DFT results

Formula	Symmetry	Method	Volume [Å³ per atom]
monoclinic Sn2GeSe3	No. 8	DFT (LDA)	24.3
SrHg2Al2	Fmmm	MS-B86bl	23.7